{"compound": "α-P4S3", "system": "(011)-oriented surface", "method": "r2SCAN+rVV10", "surface energy per unit area [J/m^2]": 0.2}
{"compound": "RuSi4P4", "space_group": "P1, No. 1", "method": "the study of doping limits (r2SCAN, against HSE06's band edges)", "E_C − E_F at the n-type doping limit [eV]": -0.17, "p-type pinning level E_pin − E_VBM [eV]": 0.40}
{"compound": "ordered Ga0.875Al0.125P", "space_group": "F-43m, No. 216", "method": "HSE06 hybrid DFT", "computed band gap with SOC [eV]": 2.22}
{"compound": "Co4ZnGa11", "space_group": "P2/m", "method": "RPBE", "*CO adsorption energy ΔE from RPBE [eV]": -1.82}
{"compound": "IrCu48Sn15", "space_group": "Fmm2, No. 42", "method": "r2SCAN meta-GGA", "G [GPa]": 43, "elastic modulus (E) [GPa]": 116}
{"compound": "LiAg23(PO4)8", "space_group": "I-4", "method": "r2SCANh", "net magnetization [Bohr magnetons per atom]": 0.0}
{"compound": "MgTi3N4", "space_group": "Pm-3m, No. 221", "method": "r2SCAN+rVV10", "atomic volume [A^3/atom]": 9}
{"compound": "corundum-type Mg4Ta2O9", "space_group": "P-3c1, No. 165", "method": "a search for surface states (r2SCAN)", "remark": "may differ on a face or cut of like energy", "semilocal-DFT surface bandgap [eV]": 4.87}
{"compound": "Sr2FeO4", "space_group": "I4/mmm, No. 139", "method": "r2SCAN+U", "ρ_calc [g/cc]": 5.30, "E_compound − E_competing phases [meV atom⁻¹]": -21, "Fermi-level density of states [per eV per atom]": 0.09}
{"compound": "BaCaSi", "space_group": "Pnma, No. 62", "system": "(101)-oriented surface", "method": "r2SCAN meta-GGA", "surface energy per unit area [J/m^2]": 0.6}
{"compound": "MgZrO3", "space_group": "R-3, No. 148", "method": "r2SCAN+rVV10", "E_form [eV atom⁻¹]": -3.4}
{"compound": "CuGeAsSe", "space_group": "Pmn21", "system": "(110) surface", "method": "r2SCAN meta-GGA", "surface energy per unit area [J/m^2]": 0.4}
{"compound": "Ba4In2Te2Se5", "space_group": "P4/mbm, No. 127", "system": "(201)-oriented surface", "method": "r2SCAN+rVV10", "surface energy per unit area [J/m^2]": 0.6}
{"compound": "Pt3Si", "space_group": "C2/m", "system": "(20-1) surface", "method": "r2SCAN meta-GGA", "surface energy per unit area [J/m^2]": 1.6}
{"compound": "Ca2NiGe2", "space_group": "C2/m, No. 12", "system": "(20-1)-oriented surface", "method": "the study of adsorption in HSE06 (starting from r2SCAN's structures)", "HSE06 ΔE_ads(H) [eV]": -0.471, "adsorption energy E_ads of CO calculated with the HSE06 hybrid functional [eV]": -1.23, "ΔE_ads(H) − ΔE_ads(CO) (HSE06) [eV]": 0.76}
{"compound": "SrCoGa4", "space_group": "Pmma, No. 51", "method": "r2SCAN meta-GGA", "average vacancy-set energy [eV]": 1.13}